Calculations on RhSnPb [No. 46] with CHGNet 0.3.0 (machine-learned potential) yield a ΔE_mix vs. I4/mcm RhSn2 and I4/mcm RhPb2 of -31.93 meV atom⁻¹. With LAK, we obtain for Rh2SnPb3 [No. 42] (remark: doubtful: it includes the strain energy of another functional's geometry) a ΔE_mix vs. I4/mcm RhSn2 and I4/mcm RhPb2 of 18.25 meV atom⁻¹.